In2AlPAs2 (space group Cm), (010) surface, 6.2 Å film by PBE+D3(BJ) → calculated E_gap 0.5 eV
α-quartz SiO2 (space group P3221), Sb_Si defect, 1-in-9 replacement by DFT-LDA → length of lattice vector c 5.314 Å, ⟨dNN⟩ (dopant site, 4-fold coordination) 1.963 Å, volume change per atom 6.544 %
hexagonal-diamond Ge, (0001) slab, H-terminated 6.7 Å slab by GGA-PBE → E_vac − E_VBM 4.6 eV
HfNb3Ti2C6 (space group C2/m) by DFT-LDA → near-Fermi-level density of states (DOS, window half-width ≈ 0.4 eV) 0.310 states/eV per atom
In2NCl (space group Pmn21) by HSE06@PBE → calculated E_gap 1.8 eV
BaTi2As2O (space group P4/mmm), N_O defect, 1-in-4 replacement by GGA-PBE → substitution energy E_sub 2.3 eV
Ga3AlN3P (space group Cm), (010) slab, thickness t = 6.7 Å by rev-vdW-DF2 → E_vac − E_VBM 5.5 eV
CuSn3O4 (space group Pmm2), V_Cu^{×} defect, pure-element reservoirs, 32-atom supercell by r2SCAN meta-GGA (remark: doubtful: it includes the strain energy of another functional's geometry) → E_form 0.5 eV
LaYO3 (space group P3m1), (11-20) slab, thickness t = 5.7 Å by GGA-PBE (remark: doubtful: it includes the strain energy of another functional's geometry) → surface formation energy 1.1 J/m2
hcp Ru, (10-10) slab, thickness t = 14.1 Å by GGA-PBE → WF 4.8 eV; vs experiment: work function 4.6 eV (single crystal, (10-10) face, recommended from several methods)
PdPtSTe (space group Pmm2), Pd_Pt^{×} defect, pure-element reservoirs, 32-atom supercell by GGA-PBE (remark: doubtful: it includes the strain energy of another functional's geometry) → E_form -0.2 eV
orthorhombic ZnSb, (100) slab, thickness t = 9.4 Å by GGA-PBE → ⟨dNN⟩ 2.651 Å, height difference between the highest and lowest nuclei in the film 8.765 Å, minimum atomic pair distance r_min 2.607 Å